Y3InO (Pm-3m) by GGA-PBEsol -> ν (Hill average) 0.253, polycrystalline longitudinal elastic wave velocity vl 5.064 km s⁻¹, polycrystalline transverse sound velocity 2.912 km s⁻¹, Debye temperature from elastic constants 348.9 K
TaCoSi (F-43m) by AM05 -> ν (Hill average) 0.263, polycrystalline longitudinal elastic wave velocity vl 6.062 km s⁻¹, polycrystalline transverse sound velocity 3.438 km s⁻¹, Debye temperature from elastic constants 467.9 K
ordered Mg₀.₅Cd₀.₅Al₂O₄ (F4̄3m) by GGA-PBEsol -> ν (Hill average) 0.312, polycrystalline longitudinal elastic wave velocity vl 8.190 km s⁻¹, polycrystalline transverse sound velocity 4.278 km s⁻¹, Debye temperature from elastic constants 660.4 K
LaAlCl₆ (Fm3̄m) by AM05 -> ν (Hill average) 0.324, polycrystalline longitudinal elastic wave velocity vl 5.071 km s⁻¹, polycrystalline transverse sound velocity 2.590 km s⁻¹, Debye temperature from elastic constants 269.2 K
Zr₆PtIn (Pm3̄) by HSE -> ν (Hill average) 0.312, polycrystalline longitudinal elastic wave velocity vl 4.643 km s⁻¹, polycrystalline transverse sound velocity 2.425 km s⁻¹, Debye temperature from elastic constants 292.0 K
CdSc₃O (Pm3̄m) by HSE -> ν (Hill average) 0.194, polycrystalline longitudinal elastic wave velocity vl 6.464 km s⁻¹, polycrystalline transverse sound velocity 3.982 km s⁻¹, Debye temperature from elastic constants 505.2 K
Mo₃In (Pm3̄n) by GGA-PBEsol -> ν (Hill average) 0.306, polycrystalline longitudinal elastic wave velocity vl 5.931 km s⁻¹, polycrystalline transverse sound velocity 3.138 km s⁻¹, Debye temperature from elastic constants 412.8 K
Ba2TiTaO6 (Fm-3m) by r²SCAN -> ν (Hill average) 0.251, polycrystalline longitudinal elastic wave velocity vl 6.569 km s⁻¹, polycrystalline transverse sound velocity 3.788 km s⁻¹, Debye temperature from elastic constants 528.2 K
Mg₂GaGe (Amm2) by GGA-PBEsol -> ν (Hill average) 0.307, polycrystalline longitudinal elastic wave velocity vl 4.676 km s⁻¹, polycrystalline transverse sound velocity 2.466 km s⁻¹, Debye temperature from elastic constants 304.3 K
GaTaO₄ (F4̄3m) by GGA-PBEsol -> ν (Hill average) 0.410, polycrystalline longitudinal elastic wave velocity vl 5.833 km s⁻¹, polycrystalline transverse sound velocity 2.273 km s⁻¹, Debye temperature from elastic constants 262.2 K
K₂ZrRuO₆ (Fm3̄m) by GGA-PBEsol -> ν (Hill average) 0.255, polycrystalline longitudinal elastic wave velocity vl 7.944 km s⁻¹, polycrystalline transverse sound velocity 4.559 km s⁻¹, Debye temperature from elastic constants 647.2 K
YHfZr2 (Cmmm) by GGA-PBEsol -> ν (Hill average) 0.308, polycrystalline longitudinal elastic wave velocity vl 4.030 km s⁻¹, polycrystalline transverse sound velocity 2.122 km s⁻¹, Debye temperature from elastic constants 246.4 K
HfV₃C₄ (Pm3̄m) by HSE -> ν (Hill average) 0.208, polycrystalline longitudinal elastic wave velocity vl 8.561 km s⁻¹, polycrystalline transverse sound velocity 5.200 km s⁻¹, Debye temperature from elastic constants 802.9 K
RbKNaBi (F4̄3m) by DFT-LDA -> ν (Hill average) 0.277, polycrystalline longitudinal elastic wave velocity vl 2.664 km s⁻¹, polycrystalline transverse sound velocity 1.479 km s⁻¹, Debye temperature from elastic constants 152.7 K
VMnIrNi (Pmmm) by GGA-PBEsol (remark: doubtful) -> ν (Hill average) 0.245, polycrystalline longitudinal elastic wave velocity vl 5.968 km s⁻¹, polycrystalline transverse sound velocity 3.468 km s⁻¹, Debye temperature from elastic constants 500.3 K
LiBeZrAu (F-43m) by GGA-PBEsol -> ν (Hill average) 0.324, polycrystalline longitudinal elastic wave velocity vl 4.667 km s⁻¹, polycrystalline transverse sound velocity 2.382 km s⁻¹, Debye temperature from elastic constants 322.4 K